Computed values

Compound & Space group & Case & Theory & Remark & Result \\
\hline
InSeO₃H & P1̄ & fixed InSeO₃F cell & B1WC & - & computed energy band gap 3.62 eV \\
trigonal Ir$_{3}$Mn$_{2}$Ge & P$\bar{3}$m1, no. 164 & under an applied pressure of 6 GPa & MACE-MPA-0 (machine-learned potential) & - & atomic volume 13.8 Å³/atom \\
orthorhombic NiPt$_{2}$Fe & Pmmm, no. 47 & - & EAM (force field) & - & atomic volume 12.7 Å³/atom \\
trigonal Ca$_{2}$TeF$_{2}$ & P$\bar{3}$m1, no. 164 & ε$_{biax}$ = -1.5% in the (11$\bar{2}$0) plane & HSE06 & doubtful & direction-averaged hole mass m$_{h}$ (harmonic mean) 0.577 mₑ \\
trigonal Zr$_{3}$VSe$_{5}$Te$_{3}$ & P3m1, no. 156 & - & r2SCAN+rVV10 & - & atomic volume 26.5 Å³/atom \\
tetragonal InZn$_{2}$Y$_{2}$ & P4/mbm, no. 127 & - & HSE06 & - & formation enthalpy -0.51 eV atom⁻¹ \\
RuPtNi$_{2}$Ge$_{2}$ & P4mm, tetragonal & - & r²SCAN & - & mean density of states in a window of roughly ±0.2 eV centred on E$_{F}$ 0.791 states/eV per atom; electron spin polarization in an energy window around E$_{F}$ -39.57 %; largest atomic spin magnetic moment 0.777 Bohr magnetons \\
hexagonal BaHOBr & P6$_{3}$mc, no. 186 & - & MACE-MPA-0 (machine-learned potential) & - & polycrystalline shear modulus in the Voigt-Reuss-Hill approximation 8.29 GPa; isotropic Young's modulus in the Voigt–Reuss–Hill (VRH) scheme 22.70 GPa; elastic stiffness coefficient c$_{11}$ 47.85 GPa; elastic stiffness coefficient c$_{12}$ 25.77 GPa; elastic stiffness coefficient c$_{13}$ 16.36 GPa; elastic stiffness coefficient c$_{33}$ 49.51 GPa \\